Computed values

compound	space group	theory	result
triclinic PdAg2SrCl6	P1, no. 1	r2SCAN+rVV10	minimum palladium–chlorine bond distance d_min 2.30 Å; minimum silver–chlorine bond distance d_min 2.57 Å; minimum strontium–chlorine bond distance d_min 2.90 Å
RaLuAgS3	C2/m	r²SCAN	minimum silver–sulfur bond distance d_min 2.60 Å; minimum lutetium–sulfur bond distance d_min 2.71 Å; minimum radium–sulfur bond distance d_min 3.11 Å
orthorhombic RuTiB	Pbam, no. 55	r²SCAN	B–B nearest-neighbor distance 1.82 Å; minimum ruthenium–boron bond distance d_min 2.20 Å; minimum titanium–boron bond distance d_min 2.32 Å
tetragonal Zn3Au4Ag	I4/mmm, no. 139	r²SCAN	minimum gold–zinc bond distance d_min 2.70 Å; minimum silver–gold bond distance d_min 2.85 Å
monoclinic Sc6C2O2N	C2/m, no. 12	r²SCAN	minimum scandium–nitrogen bond distance d_min 2.17 Å; minimum scandium–carbon bond distance d_min 2.21 Å; minimum scandium–oxygen bond distance d_min 2.29 Å
LaSc2Pt2	I4/mmm	r²SCAN	minimum scandium–platinum bond distance d_min 2.70 Å; minimum lanthanum–platinum bond distance d_min 3.42 Å
Y2Ni3CuGa4	P-4m2	r²SCAN	minimum nickel–gallium bond distance d_min 2.33 Å; minimum copper–gallium bond distance d_min 2.40 Å; minimum yttrium–nickel bond distance d_min 3.11 Å
RbSnH	P21/m	r2SCAN+rVV10	minimum tin–hydrogen bond distance d_min 1.81 Å; minimum rubidium–hydrogen bond distance d_min 2.80 Å
monoclinic C10H8Cl2N8Zn	Cc, no. 9	r2SCAN+rVV10	minimum nitrogen–hydrogen bond distance d_min 1.06 Å; minimum carbon–hydrogen bond distance d_min 1.08 Å; minimum carbon–nitrogen bond distance d_min 1.33 Å; minimum zinc–nitrogen bond distance d_min 2.02 Å; minimum zinc–chlorine bond distance d_min 2.22 Å
Na3ZnF6	P21/c	r²SCAN	minimum zinc–fluorine bond distance d_min 1.86 Å; minimum sodium–fluorine bond distance d_min 2.22 Å
CaPt4Sn	F-43m	r²SCAN	Pt–Pt nearest-neighbor distance 2.69 Å; minimum platinum–tin bond distance d_min 3.15 Å; minimum calcium–platinum bond distance d_min 3.16 Å
monoclinic Y6AsTe3Se2	C2/m, no. 12	r2SCAN+rVV10	minimum yttrium–arsenic bond distance d_min 2.81 Å; minimum yttrium–selenium bond distance d_min 2.86 Å; minimum yttrium–tellurium bond distance d_min 3.11 Å